{"formula": "TcFe6Ge", "sg": "Cmmm", "xc": "r2SCAN", "magnetization [T]": 1.89, "energy by which FM order is favored over the best competing order [meV per magnetic atom]": 31.6}
{"formula": "defect chalcopyrite cobalt thiogallate", "xc": "r2SCAN", "modulus of rigidity [GPa]": 31, "Young's modulus E [GPa]": 78}
{"formula": "Cu2 S3 Se1 Si1 Zn1", "sg": "Cm, No. 8", "xc": "r2SCAN", "a-axis lattice thermal conductivity at 300 K (r2SCAN, phonon BTE) [W/(m K)]": 7.43, "lattice contribution to the thermal conductivity along b at 300 K (Boltzmann transport, r2SCAN meta-GGA) [W/(m K)]": 6.54, "lattice thermal conductivity along the c axis at 300 K (BTE, r2SCAN) [W/(m K)]": 6.65, "mean free path above which phonons carry half of the heat at 300 K (Boltzmann transport, r²SCAN) [nm]": 166.1, "isotopically pure average lattice thermal conductivity at 300 K (r2SCAN, BTE) [W/(m K)]": 6.93, "four-phonon contribution to the total scattering rate of heat-carrying phonons at 300 K (BTE, r2SCAN) [%]": 12.2}
{"formula": "olivine-type calcium thiosilicate", "xc": "r2SCAN", "a-axis lattice thermal conductivity at 300 K (r2SCAN, phonon BTE) [W/(m K)]": 2.63, "lattice contribution to the thermal conductivity along b at 300 K (Boltzmann transport, r2SCAN meta-GGA) [W/(m K)]": 3.80, "lattice thermal conductivity along the c axis at 300 K (BTE, r2SCAN) [W/(m K)]": 5.12, "mean free path above which phonons carry half of the heat at 300 K (Boltzmann transport, r²SCAN) [nm]": 38.8, "isotopically pure average lattice thermal conductivity at 300 K (r2SCAN, BTE) [W/(m K)]": 3.93, "four-phonon contribution to the total scattering rate of heat-carrying phonons at 300 K (BTE, r2SCAN) [%]": 7.7}
{"formula": "Ag1 In1 Te3 Zn1", "sg": "C2221, No. 20", "case": "(201) surface", "xc": "r²SCAN+rVV10", "surface energy per unit area [J m⁻²]": 0.5}
{"formula": "Cd1 Li1 Se3 Tl1", "sg": "Cm, No. 8", "case": "(31-1) surface", "xc": "r²SCAN+rVV10", "surface energy per unit area [J m⁻²]": 0.5}
{"formula": "Cu3HgI3", "sg": "C2/m", "xc": "HSE06", "computed lowest direct bandgap [eV]": 3.07}
{"formula": "MgPd2Si", "sg": "Cmcm", "xc": "r2SCAN", "net magnetic moment μ [μB per atom]": 0.0}
{"formula": "Bi2 Ca4 O9", "sg": "P-3c1, No. 165", "xc": "G0W0 from r²SCAN (with r²SCAN's spin-orbit coupling added)", "smallest direct bandgap in single-shot GW (G₀W₀) with spin–orbit effects [eV]": 3.90, "computed G0W0+SOC direct–fundamental gap difference [eV]": 0.08}
{"formula": "C1 Ge1 Nb1 V1", "sg": "P63mc, No. 186", "case": "(10-10) surface", "xc": "r2SCAN", "workfunction [eV]": 4.0}
{"formula": "Ge3 Sc5", "sg": "P63/mcm, No. 193", "xc": "r²SCAN with the coupling to phonons", "Sommerfeld constant from r2SCAN with any spin-orbit coupling correction included [mJ/(mol K²)]": 13.24}
{"formula": "Ga1 In1 O6 Zn3", "sg": "R3m, No. 160", "case": "temperature: 300, mass of: In, mass: 300.0", "xc": "Boltzmann equation in the hybrid HSE06, with In's mass set to 300", "direction-averaged lattice thermal conductivity κ_lat at 300 K from the HSE06 phonon BTE with one element's atomic mass altered [W/(m K)]": 19.09, "maximum directional κ_lat at T = 300 K from the phonon BTE with HSE06 force constants and an artificial mass for one element [W/(m K)]": 24.06, "smallest principal value of the HSE06 BTE lattice thermal conductivity tensor at 300 K with the mass of one element artificially altered [W/(m K)]": 9.16, "lattice thermal conductivity anisotropy ratio κ_max/κ_min at 300 K (BTE, HSE06, one element's mass changed)": 2.63, "mean lattice thermal conductivity κl at 300 K from HSE06 Boltzmann transport, with all elements monoisotopic and one assigned a different mass [W/(m K)]": 19.77, "phonon ⟨Γ/ω⟩ at 300 K (HSE06, BTE, modified mass for one element) [%]": 1.28}